formula  system  theory  remark  result
amorphous Si3N4 with 4.3 NH2 and 4.3 NH per nm²  reaction N-H* + HfCl4 → N-HfCl3* + HCl at a full inhibitor layer of butyltrihydroxysilane (bound by Si(nBu)(OH)3 + NH2* → SiC4H11O3* + NH3; 3.4 per nm²), 1.16 nm² cell  ωB97M-V//r2SCAN+rVV10  not checked against measurements; its edge-sharing tetrahedra may be unusually reactive; one patch of a glass that a learned potential made; the slab has a lower form  reaction energy from the separated reactants to the adsorbed products 0.63 eV
*CH3N(CH2)NH2 → *CH2N(CH2)NH2 + *H over Ir(111)  -  RPBE//rev-vdW-DF2  not checked against measurements  ΔE of reaction with adsorbates at infinite separation -0.16 eV